Simulation summary

Within GGA-PBEsol, the band of the symmetric Hf-C stretch of CH bonded to two C and Hf (mixed with the skeletal bend at Hf bonded to five C and three O; one mode per cell) at the reacting site after the step O-Hf(C5H5)(NMe2)(OH)* + H2O → O-Hf(C5H5)(OH)2* + HNMe2 (earlier: HfCp(NMe2)3 binds at O-H and loses NMe2 as HNMe2, then H2O replaces the grafted group's NMe2 with OH, releasing HNMe2) on α-cristobalite SiO₂(101) surface with 4.9 single silanol groups per nm² (simulation cell of 1.6 nm²) (remark: not checked against measurements; the product may have lower forms; less sure, as it couples to atoms that were held) is found to have an infrared intensity (per cell, field normal to the surface) of 16 km/mol.
The band of the As-H stretch of AsH2 bonded to Si (the lower in wavenumber of 2 such; one mode per cell) at the reacting site after the step AsH3(g) → AsH2* + H* (at the two atoms of one dimer (bare Si and bare Ge)) on bare Si(001)-2×1 (simulation cell of 2.4 nm²) was studied in r2SCAN+rVV10 (remark: not checked against measurements; the product may have lower forms), where its infrared intensity (per cell, field normal to the surface) equals 0.6 km/mol.